DFT results

MnPd$_3$O$_8$ (R-3m, rhombohedral), at 300 K by r2SCAN => lattice thermal conductivity κ$_L$ in the a direction 70 W/(m K), lattice thermal conductivity κ$_l$ in the b direction 70 W/(m K), κ$_{ph}$ ∥ c 67 W/(m K)
Ba$_3$Fe$_2$O$_5$Te (P4/mmm, tetragonal), at 300 K by r2SCAN => lattice thermal conductivity κ$_L$ in the a direction 3.0 W/(m K), lattice thermal conductivity κ$_l$ in the b direction 3.0 W/(m K), κ$_{ph}$ ∥ c 1.9 W/(m K)
SmTaO4 (P2/c), at 300 K by r2SCAN => lattice thermal conductivity κ$_L$ in the a direction 8.1 W/(m K), lattice thermal conductivity κ$_l$ in the b direction 5.8 W/(m K), κ$_{ph}$ ∥ c 8.2 W/(m K)
CrZrSbO$_6$ (P4$_2$nm, tetragonal), at 600 K by r2SCAN+U => κ$_{ph}$ 7.7 W/(m K), lattice thermal conductivity κ$_l$ in the absence of isotopic disorder 7.8 W/(m K), phonon thermal conductivity κ$_{ph}$ in grains of size 100 nm 5.5 W/(m K), phonon thermal diffusivity 2.4 mm²/s, volumetric heat capacity at constant volume 3.29 MJ/(m³ K), C$_v$-weighted anharmonic phonon linewidth as % of frequency 2.4